[rev-vdW-DF2] CF3COOH adsorbed on Mo(110), with half a layer of O in threefold hollows (2×1), coverage 0.89 per nm², intact (remark: at best metastable, as a reacted form is lower in r2SCAN+rVV10): closest bonding distance of adsorbate O to surface Mo = 2.27 Å